First-principles data

1. antifluorite K2Te, substitutional I on the Te site, 1 out of 8: MACE-MPA-0 (machine-learned potential) energy of substitution -0.05 eV
2. (0001) ScInO3 surface (space group No. 148), 9.7 Å thick layer: PBE mean NN distance 2.076 angstrom, slab thickness between the outermost nuclei 7.508 angstrom, minimum interatomic distance 2.005 angstrom
3. half-Heusler LiZnP, substitutional Mg on the Li site, 1 out of 16: PBEsol energy of substitution 1.72 eV
4. (001) WMo2 surface (space group No. 69), 13.3 Å thick layer: PBEsol surface energy per unit area 3.17 J/m²
5. ZnCd4S4Te (space group No. 119): AM05 formation energy per atom -0.54 eV atom⁻¹
6. B2 RuAl (space group No. 221), neutral missing Ru atom, supercell of 32 atoms: PBEsol average displacement of first-nearest-neighbor atoms away from the defect site 0.001 angstrom, maximum host-atom displacement Δr_max 0.008 angstrom
7. Cu2AlGaS4 (space group No. 82), neutral Cu-on-Al antisite, relative to the pure elements, supercell of 32 atoms: r2SCAN E_form 2.60 eV
8. Rh, neutral Rh vacancy, relative to the pure elements, supercell of 27 atoms: PBEsol E_form 2.38 eV [measured: Rh (Fm-3m): vacancy formation energy = 1.71 eV]